Computed values

r2SCAN meta-GGA run on O vacancy decorated with 2 H atoms near the amorphous Al2O3/amorphous InGa3Zn2O8 interface, z = 5.2 Å into amorphous Al2O3, with z = 0 at interface 1 (remark: one site in one model; a lower structure may be missing; not checked against measurements) finished: binding energy (positive if bound) relative to 2 separate atoms of interstitial H 4.1 Å into the amorphous Al2O3 (Fermi level at the CBM of amorphous InGa3Zn2O8) = 0.69 eV